DFT results

Crystal; Space group; System; Method; Remark; Result
Ga3PSe3; Pmn21; -; r2SCAN; -; "Ga root mean square displacement (1D RMSD) at 298 K 0.100 Å; P root mean square displacement (1D RMSD) at 298 K 0.088 Å; Se root mean square displacement (1D RMSD) at 298 K 0.105 Å"
AuCoLa2N; P4/mmm; -; r²SCAN + spin-orbit coupling; -; "MAE density 0.35 MJ/m³; magneto-crystalline anisotropy energy E_MCA 0.22 meV per magnetic atom"
amorphous Ge46In16Se38; -; -; r²SCAN with HSE06's shift; "a learned potential made the glass; this method failed a lab check: Tauc gap, between like materials"; theoretical Tauc bandgap Eg 0.456 eV
Au2Br6Np; C2/c; -; r²SCAN+rVV10; -; "depth of the other spin channel's band edge below the valence band maximum 0.03 eV; CBM offset between the two spin channels 0.90 eV"
CsAu2UI8; C2/m; -; r²SCAN+rVV10; -; "unsigned quadrupole coupling constant (QCC) of Au 449 MHz; highest pure quadrupole resonance frequency of gold 225 MHz"
CoMnNbPt; Pmmm; -; r2SCAN; -; "η of the EFG at Nb 0.72; η of the EFG at Mn 0.33"
GaMn2Nb; P4/mmm; -; r²SCAN + spin-orbit coupling; -; "Mn orbital moment for magnetization along the c axis 0.006 Bohr magnetons; Nb orbital moment for magnetization along the c axis -0.016 Bohr magnetons; Ga orbital moment for magnetization along the c axis -0.001 Bohr magnetons; Mn orbital moment for magnetization along the a axis 0.009 Bohr magnetons; Ga orbital moment for magnetization along the a axis -0.002 Bohr magnetons"
F2KNO; Pnma; p-type carriers; HSE06 + spin-orbit coupling; The holes are so heavy that they may hop rather than move in bands, which the calculation assumes; "maximum power factor per unit relaxation time (PF/τ) at 300 K 12 ×10¹⁰ W/(m K² s); maximum power factor per unit relaxation time (PF/τ) at 600 K 11 ×10¹⁰ W/(m K² s); maximum power factor per unit relaxation time (PF/τ) at 900 K 8.9 ×10¹⁰ W/(m K² s)"
Al4Mn5V; P4/mmm; -; r²SCAN + spin-orbit coupling; -; "MAE density -0.096 MJ/m³; magneto-crystalline anisotropy energy E_MCA -0.014 meV per magnetic atom"
Si (111)/CrGeTe3 (0001); -; -; r²SCAN+rVV10 with HSE06 band edges; -; "ΔEv (Si relative to CrGeTe3) -0.72 eV; ΔEc (Si relative to CrGeTe3) -0.16 eV"
K2O12P4Pb; I-4; -; r2SCAN; -; "K root mean square displacement (1D RMSD) at 298 K 0.156 Å; Pb root mean square displacement (1D RMSD) at 298 K 0.105 Å; P root mean square displacement (1D RMSD) at 298 K 0.097 Å; O root mean square displacement (1D RMSD) at 298 K 0.121 Å"
Sr2CaWO6; P21/c; Ni on W's site, in the growth that favours it most; r²SCAN with HSE06 band edges; further charges may be stable; "defect formation energy ΔHD,q (q = +1, EF = EV) 1.60 eV; defect formation energy ΔHD,q (q = 0, EF = EV) 2.87 eV; defect formation energy ΔHD,q (q = -1, EF = EV) 4.08 eV; defect formation energy ΔHD,q (q = -2, EF = EV) 5.79 eV; defect formation energy ΔHD,q (q = -3, EF = EV) 9.58 eV; defect formation energy ΔHD,q (q = -4, EF = EV) 13.74 eV"
Ga3HfIr4Y2; P-4m2; -; r2SCAN; -; elastic anisotropy (universal index) 3.8
Sn0.5Ir0.5O2; P42/mnm; random alloy; r2SCAN; -; "ΔH_mix 55.7 meV/atom; regular solution parameter Ω 0.668 eV per shared site; net spin magnetization 0.05 μB per atom; departure of the cell volume from Vegard's law (positive if larger) 0.5 %"
Li8Nb2O9; P-1; fluorine-on-oxygen substitution, site 2i at 0.02 0.36 0.86; r²SCAN with HSE06 band edges; further charges may be stable; classical energy barrier for hole capture by multiphonon emission at charge 0 2.04 eV
AlIrZr4; I422; -; r2SCAN; -; "unsigned quadrupole coupling constant (QCC) of Ir 192 MHz; highest pure quadrupole resonance frequency of iridium 96.0 MHz"
Al3NO3; R-3m; carbon-on-nitrogen substitution, in the growth that favours it most; r²SCAN with HSE06 band edges; -; "defect formation energy ΔHD,q (q = +3, EF = EV) -0.49 eV; defect formation energy ΔHD,q (q = +2, EF = EV) 0.10 eV"
FeMnV2; P4/mmm; -; r²SCAN + spin-orbit coupling; -; "Mn orbital moment for magnetization along the c axis 0.010 Bohr magnetons; Fe orbital moment for magnetization along the c axis 0.042 Bohr magnetons; Mn orbital moment for magnetization along the a axis 0.011 Bohr magnetons; Fe orbital moment for magnetization along the a axis 0.042 Bohr magnetons"
AlAuS2; P63/mmc; -; r²SCAN + spin-orbit coupling; -; "undoped a-axis Seebeck coefficient at 900 K -626 uV/K; thermoelectric power of the undoped crystal parallel to the c axis at 900 K -489 uV/K"
cesium hexachlorocerate(IV) (Cs2CeCl6); P-3m1; -; r²SCAN + spin-orbit coupling; "The undoped crystal's own electrons and holes change the coefficient by 10 μV/K or more up to 10¹⁹ per cm³ at 900 K, and the second set's often at heavier doping and lower temperature too. Those values, of which some even have their sign reversed, hang on the gap, and on giving electrons and holes the same relaxation time. r2SCAN usually makes a gap too narrow. HSE06 gives these bands a gap of 3.09 eV; The electrons are so heavy that they may hop rather than move in bands, which the calculation assumes"; thermoelectric power of the undoped crystal parallel to the c axis at 900 K 1078 uV/K
AlFe2MgRh4; P4/mmm; -; r2SCAN; -; CIELAB b* -1
AuCuGa; P42/mmc; Mössbauer hyperfine parameters of 197Au; r2SCAN; -; "quadrupole splitting (QS) at the Au site 3.47 mm/s; zz component of the Au electric-field-gradient tensor in its principal axis system 32.3 ×10²¹ V/m²; η of the EFG at Au 0.28"
AuCTa2; P63/mmc; Mössbauer hyperfine parameters of 197Au; r2SCAN; -; "quadrupole splitting (QS) at the Au site -4.51 mm/s; zz component of the Au electric-field-gradient tensor in its principal axis system -42.6 ×10²¹ V/m²; η of the EFG at Au 0.00"
alpha-SnO; P4/nmm; F on O's site next to Y on Sn's site; HSE06; F_O–Y_Sn(+2) has rearranged away from the named sites; metastable (2+/+) thermodynamic transition level below the conduction band edge 0.24 eV